Computed values

## beryllium diboride (F-43m, cubic)
the RPA on formation and cohesion (on PBEsol's orbitals) results
random-phase-approximation (RPA) formation energy: -0.02 eV atom⁻¹
atomisation energy per atom within the random phase approximation (RPA): 4.74 eV atom⁻¹
expt.: BeB2 (phase not stated): formation enthalpy -15.5 kcal/mol (298 K)

## cesium strontium chloride (Imma, orthorhombic)
the RPA on formation and cohesion (on PBEsol's orbitals) results
random-phase-approximation (RPA) formation energy: -2.60 eV atom⁻¹
atomisation energy per atom within the random phase approximation (RPA): 3.66 eV atom⁻¹